First-principles data

PET-MAD-S 1.6 (machine-learned potential) gives PdHgP₄ (#7) (remark: without LO-TO splitting) a highest zone-center phonon of 443 cm⁻¹.
r²SCAN predicts that ordered Ga₀.₂₅Al₀.₇₅N (#6) (+2% biaxial strain in the (010) plane, other dimensions held) (remark: without LO-TO splitting) has a highest zone-center phonon of 717 cm⁻¹.
PET-MAD-S 1.6 (machine-learned potential) gives Sc4IrCuZn2 (R-3m) (remark: without LO-TO splitting) a highest zone-center phonon of 243 cm⁻¹.
r²SCAN predicts that cubic VN (remark: without LO-TO splitting) has a highest zone-center phonon of 386 cm⁻¹.